At the r²SCAN level, a Ga atom (bonded to 4 O; 2.57 Å from the defect) at interstitial H (charge +1; as a hydroxyl; nearest metals Zn at 2.4 Å, Zn at 2.4 Å, In at 2.5 Å, Ga at 2.6 Å and Ga at 2.9 Å) in a-InGaZnO4 obtained at a quenching rate of 3 K ps⁻¹ (remark: not checked against measurements; a learned potential made the glass; includes a lasting rearrangement of the glass; without the cell's charged background, about 0.2 eV higher per unit of positive charge; with the core hole its sign may differ) shows an initial-state Ga 1s binding-energy shift (relative to its element's mean in the defect-free film) of -0.26 eV and an initial-state Ga 1s binding-energy shift (relative to the same atom without the defect) of 0.11 eV.

At the r²SCAN level, a Ga atom (bonded to 4 O; 3.61 Å from the defect) at an O vacancy (charge 0; the missing O was bonded to 1 Ga and 3 Zn; nearest metals Ga at 1.6 Å, Zn at 1.8 Å, Zn at 2.5 Å, Zn at 2.7 Å and Ga at 3.6 Å) in amorphous oxide of Ga and Zn in the atomic ratio 1:1 (remark: not checked against measurements; a learned potential made the glass; with the core hole its sign may differ) shows an initial-state Ga 1s binding-energy shift (relative to its element's mean in the defect-free film) of 0.09 eV and an initial-state Ga 1s binding-energy shift (relative to the same atom without the defect) of 0.09 eV.

At the r²SCAN level, a Ga atom (neighbours O at 1.82, 1.89, 1.94 and 2.19 Å; H at 1.68 Å; nearest metal Zn at 3.03 Å; 1.68 Å from the defect) at an O vacancy holding one H (charge -1; as H on metal; the missing O was bonded to 2 In and 1 Ga; nearest metals Ga at 1.7 Å, In at 2.1 Å, Zn at 2.7 Å, In at 3.4 Å and Zn at 3.5 Å) in amorphous indium gallium zinc oxide with an atomic ratio of In:Ga:Zn = 4:2:3 (remark: not checked against measurements; a learned potential made the glass; it may ionize in a larger cell; metals trap two of the electrons, and in HSE06 such forms are almost never as stable as charge +1; includes a lasting rearrangement of the glass; without the cell's charged background, about 0.2 eV higher per unit of positive charge; with the core hole its sign may differ) shows an initial-state Ga 1s binding-energy shift (relative to its element's mean in the defect-free film) of 0.29 eV and an initial-state Ga 1s binding-energy shift (relative to the same atom without the defect) of 0.29 eV.

At the r²SCAN level, a Ga atom (neighbours O at 1.87, 1.89 and 1.90 Å; H at 1.53 Å; nearest metal Ga at 3.04 Å; 1.53 Å from the defect) at interstitial H (charge -1; as H on metal; nearest metals Ga at 1.5 Å, Ga at 3.0 Å, Ga at 3.1 Å, Ga at 3.1 Å and Ga at 3.2 Å) in amorphous Ga2O3 (a-Ga2O3) (remark: not checked against measurements; a learned potential made the glass; usually not the lowest form at this charge; without the cell's charged background, about 0.2 eV higher per unit of positive charge; with the core hole its sign may differ) shows an initial-state Ga 1s binding-energy shift (relative to its element's mean in the defect-free film) of -0.35 eV and an initial-state Ga 1s binding-energy shift (relative to the same atom without the defect) of -0.42 eV.

At the r²SCAN level, a Ga atom (bonded to 4 O; to 5 O without the defect; 2.16 Å from the defect) at an O vacancy (charge +2; the missing O was bonded to 4 In and 1 Ga; nearest metals Ga at 2.2 Å, In at 2.2 Å, In at 2.4 Å, In at 2.5 Å and In at 2.6 Å) in amorphous In-Ga oxide (In:Ga = 3:1) (remark: not checked against measurements; a learned potential made the glass; includes a lasting rearrangement of the glass; without the cell's charged background, about 0.2 eV higher per unit of positive charge; with the core hole its sign may differ) shows an initial-state Ga 1s binding-energy shift (relative to its element's mean in the defect-free film) of 0.51 eV and an initial-state Ga 1s binding-energy shift (relative to the same atom without the defect) of 0.48 eV.

At the r²SCAN level, a Ga atom (bonded to 4 O; 2.43 Å from the defect) at an O vacancy holding one H (charge -1; as H on metal; the missing O was bonded to 3 Ga; nearest metals Ga at 1.4 Å, In at 2.1 Å, Zn at 2.4 Å, Ga at 3.3 Å and Ga at 3.4 Å) in amorphous In-Ga-Zn oxide (In:Ga:Zn = 1:3:2) (remark: not checked against measurements; a learned potential made the glass; metals trap two of the electrons, and in HSE06 such forms are almost never as stable as charge +1; without the cell's charged background, about 0.2 eV higher per unit of positive charge; with the core hole its sign may differ) shows an initial-state Ga 1s binding-energy shift (relative to its element's mean in the defect-free film) of -0.01 eV and an initial-state Ga 1s binding-energy shift (relative to the same atom without the defect) of -0.15 eV.

At the r²SCAN level, a Ga atom (bonded to 4 O; 3.82 Å from the defect) at an O vacancy holding one H (charge -1; as H on metal; the missing O was bonded to 1 In and 2 Zn; nearest metals Zn at 1.8 Å, In at 2.1 Å, Zn at 2.8 Å, Zn at 2.8 Å and Zn at 3.0 Å) in amorphous indium gallium zinc oxide with an atomic ratio of In:Ga:Zn = 1:3:6 (remark: not checked against measurements; a learned potential made the glass; it may ionize in a larger cell; metals trap two of the electrons, and in HSE06 such forms are almost never as stable as charge +1; without the cell's charged background, about 0.2 eV higher per unit of positive charge; with the core hole its sign may differ) shows an initial-state Ga 1s binding-energy shift (relative to its element's mean in the defect-free film) of 0.14 eV and an initial-state Ga 1s binding-energy shift (relative to the same atom without the defect) of 0.00 eV.

At the r²SCAN level, a Ga atom (bonded to 4 O; 3.55 Å from the defect) at an O vacancy holding one H (charge -1; as H on metal; the missing O was bonded to 3 Ga; nearest metals Ga at 1.9 Å, Ga at 1.9 Å, Ga at 2.3 Å, Zn at 3.2 Å and Ga at 3.3 Å) in amorphous oxide of Ga and Zn in the atomic ratio 2:1 (remark: not checked against measurements; a learned potential made the glass; metals trap two of the electrons, and in HSE06 such forms are almost never as stable as charge +1; without the cell's charged background, about 0.2 eV higher per unit of positive charge; with the core hole its sign may differ) shows an initial-state Ga 1s binding-energy shift (relative to its element's mean in the defect-free film) of 0.65 eV and an initial-state Ga 1s binding-energy shift (relative to the same atom without the defect) of 0.08 eV.

At the r²SCAN level, a Ga atom (bonded to 4 O; to 5 O without the defect; 2.26 Å from the defect) at an O vacancy (charge +2; the missing O was bonded to 1 In and 2 Ga; nearest metals In at 2.2 Å, Ga at 2.2 Å, Ga at 2.3 Å, In at 3.4 Å and Zn at 3.4 Å) in amorphous In-Ga-Zn oxide (In:Ga:Zn = 2:3:1) (remark: not checked against measurements; a learned potential made the glass; without the cell's charged background, about 0.2 eV higher per unit of positive charge; with the core hole its sign may differ) shows an initial-state Ga 1s binding-energy shift (relative to its element's mean in the defect-free film) of -0.18 eV and an initial-state Ga 1s binding-energy shift (relative to the same atom without the defect) of 0.33 eV.

According to r²SCAN, a Ga atom (with a share of the trapped electrons; neighbours O at 1.89, 1.91 and 2.02 Å; nearest metal Ga at 2.43 Å; 3.52 Å from the defect) at interstitial H (charge -1; as a hydroxyl; nearest metals Ga at 2.5 Å, In at 2.6 Å, Ga at 2.7 Å, Ga at 3.0 Å and Ga at 3.1 Å) in amorphous oxide of In and Ga in the atomic ratio 1:5 (remark: not checked against measurements; a learned potential made the glass; metals trap two of the electrons, and in HSE06 such forms are almost never as stable as charge +1; without the cell's charged background, about 0.2 eV higher per unit of positive charge; with the core hole its sign may differ) has an initial-state Ga 1s binding-energy shift (relative to its element's mean in the defect-free film) of -0.27 eV and an initial-state Ga 1s binding-energy shift (relative to the same atom without the defect) of -0.48 eV.

At the r²SCAN level, a Ga atom (bonded to 5 O; to 4 O without the defect; 3.98 Å from the defect) at interstitial H (charge -1; as H on metal; nearest metals Zn at 1.6 Å, In at 2.0 Å, In at 3.3 Å, Ga at 3.4 Å and In at 3.6 Å) in amorphous In-Ga-Zn oxide (In:Ga:Zn = 2:2:1) (remark: not checked against measurements; a learned potential made the glass; usually not the lowest form at this charge; includes a lasting rearrangement of the glass; without the cell's charged background, about 0.2 eV higher per unit of positive charge; with the core hole its sign may differ) shows an initial-state Ga 1s binding-energy shift (relative to its element's mean in the defect-free film) of 0.07 eV and an initial-state Ga 1s binding-energy shift (relative to the same atom without the defect) of -0.18 eV.

According to r²SCAN, a Ga atom (bonded to 5 O; 3.82 Å from the defect) at an O vacancy holding two H (charge 0; as two H on metals; the missing O was bonded to 3 In; nearest metals In at 2.0 Å, In at 2.2 Å, In at 2.5 Å, Zn at 2.6 Å and In at 3.6 Å) in amorphous In-Ga-Zn oxide (In:Ga:Zn = 3:1:1) (remark: not checked against measurements; a learned potential made the glass; with the core hole its sign may differ) has an initial-state Ga 1s binding-energy shift (relative to its element's mean in the defect-free film) of -0.23 eV and an initial-state Ga 1s binding-energy shift (relative to the same atom without the defect) of 0.01 eV.

At the r²SCAN level, a Ga atom (bonded to 4 O; 3.33 Å from the defect) at an O vacancy holding two H (charge +2; as one H on metal and a hydroxyl; the missing O was bonded to 1 In and 2 Ga; nearest metals Ga at 1.6 Å, Ga at 2.0 Å, In at 2.6 Å, Ga at 3.2 Å and Ga at 3.3 Å) in amorphous indium gallium zinc oxide with an atomic ratio of In:Ga:Zn = 1:4:1 (remark: not checked against measurements; a learned potential made the glass; without the cell's charged background, about 0.2 eV higher per unit of positive charge; with the core hole its sign may differ) shows an initial-state Ga 1s binding-energy shift (relative to its element's mean in the defect-free film) of -0.12 eV and an initial-state Ga 1s binding-energy shift (relative to the same atom without the defect) of -0.02 eV.

According to r²SCAN, a Ga atom (bonded to 4 O; 3.01 Å from the defect) at an O vacancy holding two H (charge +2; as one H on metal and a hydroxyl; the missing O was bonded to 1 In, 1 Ga and 2 Zn; nearest metals In at 1.8 Å, Zn at 2.0 Å, Zn at 2.2 Å, Ga at 2.4 Å and Zn at 3.6 Å) in amorphous indium gallium zinc oxide with an atomic ratio of In:Ga:Zn = 2:1:1 (remark: not checked against measurements; a learned potential made the glass; without the cell's charged background, about 0.2 eV higher per unit of positive charge; with the core hole its sign may differ) has an initial-state Ga 1s binding-energy shift (relative to its element's mean in the defect-free film) of -0.14 eV and an initial-state Ga 1s binding-energy shift (relative to the same atom without the defect) of -0.01 eV.

At the r²SCAN level, a Ga atom (neighbours O at 1.82, 1.82, 1.89 and 1.89 Å; nearest metal In at 3.04 Å) in amorphous indium gallium zinc oxide with an atomic ratio of In:Ga:Zn = 10:1:1 (defect-free quenched configuration #1) (remark: not checked against measurements; a learned potential made the glass) shows an initial-state Ga 1s binding-energy shift (relative to its element's mean in the defect-free film) of 0.44 eV.

According to r²SCAN, a Ga atom (bonded to 4 O; 2.84 Å from the defect) at an O vacancy holding one H (charge +1; as H on metal; the missing O was bonded to 3 In and 1 Ga; nearest metals In at 2.0 Å, In at 2.2 Å, In at 2.3 Å, Ga at 2.8 Å and Zn at 3.2 Å) in amorphous indium gallium zinc oxide with an atomic ratio of In:Ga:Zn = 3:1:2 (remark: not checked against measurements; a learned potential made the glass; without the cell's charged background, about 0.2 eV higher per unit of positive charge; with the core hole its sign may differ) has an initial-state Ga 1s binding-energy shift (relative to its element's mean in the defect-free film) of 0.10 eV and an initial-state Ga 1s binding-energy shift (relative to the same atom without the defect) of 0.06 eV.

According to r²SCAN, a Ga atom (bonded to 4 O; 3.32 Å from the defect) at an O vacancy holding one H (charge +1; as H on metal; the missing O was bonded to 1 In, 1 Ga and 2 Zn; nearest metals Zn at 1.6 Å, In at 2.0 Å, Ga at 2.5 Å, Zn at 3.1 Å and Zn at 3.3 Å) in amorphous In-Ga-Zn oxide (In:Ga:Zn = 1:1:2) (remark: not checked against measurements; a learned potential made the glass; includes a lasting rearrangement of the glass; without the cell's charged background, about 0.2 eV higher per unit of positive charge; with the core hole its sign may differ) has an initial-state Ga 1s binding-energy shift (relative to its element's mean in the defect-free film) of 0.41 eV and an initial-state Ga 1s binding-energy shift (relative to the same atom without the defect) of 0.10 eV.

According to r²SCAN, a Ga atom (bonded to 5 O; 2.35 Å from the defect) at interstitial H (charge -1; as a hydroxyl; nearest metals Ga at 2.3 Å, Zn at 2.5 Å, Ga at 2.6 Å, In at 2.8 Å and In at 2.8 Å) in amorphous In-Ga-Zn oxide (In:Ga:Zn = 3:2:1) (remark: not checked against measurements; a learned potential made the glass; metals trap two of the electrons, and in HSE06 such forms are almost never as stable as charge +1; includes a lasting rearrangement of the glass; without the cell's charged background, about 0.2 eV higher per unit of positive charge; with the core hole its sign may differ) has an initial-state Ga 1s binding-energy shift (relative to its element's mean in the defect-free film) of 0.37 eV and an initial-state Ga 1s binding-energy shift (relative to the same atom without the defect) of -0.08 eV.

According to r²SCAN, a Ga atom (bonded to 5 O; to 4 O without the defect; 3.51 Å from the defect) at an O vacancy holding one H (charge -1; as H on metal; the missing O was bonded to 2 In and 2 Ga; nearest metals Ga at 1.9 Å, Ga at 2.4 Å, In at 2.5 Å, In at 2.6 Å and In at 2.7 Å) in amorphous oxide of In and Ga in the atomic ratio 1:2 (remark: not checked against measurements; a learned potential made the glass; metals trap two of the electrons, and in HSE06 such forms are almost never as stable as charge +1; without the cell's charged background, about 0.2 eV higher per unit of positive charge; with the core hole its sign may differ) has an initial-state Ga 1s binding-energy shift (relative to its element's mean in the defect-free film) of -0.11 eV and an initial-state Ga 1s binding-energy shift (relative to the same atom without the defect) of -0.15 eV.

According to r²SCAN, a Ga atom (bonded to 5 O; 3.29 Å from the defect) at interstitial H (charge +1; as a hydroxyl; nearest metals Ga at 2.4 Å, In at 2.6 Å, Ga at 2.9 Å, In at 3.0 Å and In at 3.2 Å) in amorphous oxide of In and Ga in the atomic ratio 1:1 (remark: not checked against measurements; a learned potential made the glass; without the cell's charged background, about 0.2 eV higher per unit of positive charge; with the core hole its sign may differ) has an initial-state Ga 1s binding-energy shift (relative to its element's mean in the defect-free film) of 0.23 eV and an initial-state Ga 1s binding-energy shift (relative to the same atom without the defect) of 0.13 eV.

According to r²SCAN, a Ga atom (bonded to 4 O; to 5 O without the defect; 2.62 Å from the defect) at interstitial H (charge -1; as H on metal; nearest metals In at 1.7 Å, Ga at 2.6 Å, Zn at 2.7 Å, Ga at 2.8 Å and Zn at 3.1 Å) in amorphous In-Ga-Zn oxide (In:Ga:Zn = 2:1:3) (remark: not checked against measurements; a learned potential made the glass; usually not the lowest form at this charge; includes a lasting rearrangement of the glass; without the cell's charged background, about 0.2 eV higher per unit of positive charge; with the core hole its sign may differ) has an initial-state Ga 1s binding-energy shift (relative to its element's mean in the defect-free film) of -0.10 eV and an initial-state Ga 1s binding-energy shift (relative to the same atom without the defect) of 0.06 eV.

According to r²SCAN, a Ga atom (bonded to 5 O; 3.16 Å from the defect) at interstitial H (charge -1; as H on metal; nearest metals Zn at 1.6 Å, In at 1.8 Å, In at 3.0 Å, Ga at 3.2 Å and In at 3.2 Å) in amorphous In-Ga-Zn oxide (In:Ga:Zn = 4:1:1) (remark: not checked against measurements; a learned potential made the glass; usually not the lowest form at this charge; without the cell's charged background, about 0.2 eV higher per unit of positive charge; with the core hole its sign may differ) has an initial-state Ga 1s binding-energy shift (relative to its element's mean in the defect-free film) of 0.17 eV and an initial-state Ga 1s binding-energy shift (relative to the same atom without the defect) of -0.02 eV.

According to r²SCAN, a Ga atom (bonded to 4 O; 3.73 Å from the defect) at an O vacancy holding one H (charge -1; as H on metal; the missing O was bonded to 4 Zn; nearest metals Zn at 1.4 Å, Zn at 1.6 Å, Zn at 1.8 Å, Zn at 2.2 Å and Zn at 3.6 Å) in amorphous oxide of Ga and Zn in the atomic ratio 1:5 (remark: not checked against measurements; a learned potential made the glass; metals trap two of the electrons, and in HSE06 such forms are almost never as stable as charge +1; without the cell's charged background, about 0.2 eV higher per unit of positive charge; with the core hole its sign may differ) has an initial-state Ga 1s binding-energy shift (relative to its element's mean in the defect-free film) of -0.10 eV and an initial-state Ga 1s binding-energy shift (relative to the same atom without the defect) of -0.09 eV.

At the r²SCAN level, a Ga atom (bonded to 4 O; 3.18 Å from the defect) (the lower in shift of 2 such) at interstitial H (charge +1; as a hydroxyl; nearest metals Zn at 2.5 Å, Zn at 2.5 Å, Zn at 2.5 Å, Ga at 3.2 Å and Ga at 3.2 Å) in amorphous In-Ga-Zn oxide (In:Ga:Zn = 1:2:1) (remark: not checked against measurements; a learned potential made the glass; without the cell's charged background, about 0.2 eV higher per unit of positive charge; with the core hole its sign may differ) shows an initial-state Ga 1s binding-energy shift (relative to its element's mean in the defect-free film) of -0.09 eV and an initial-state Ga 1s binding-energy shift (relative to the same atom without the defect) of -0.06 eV.